## NaInS2 (Pna21)
r²SCAN results
formation energy per atom: -1.08 eV per atom

## ScGaN2 (Pna21), face: (0 1 0)
a search for surface states (r2SCAN) results
remark: may differ on a face or cut of like energy
calculated portion of the bandgap spanned by surface states: 0.67 eV
calculated extent of occupied surface states into the band gap: 0.16 eV
calculated extension of empty surface states into the gap from the conduction band edge: 0.51 eV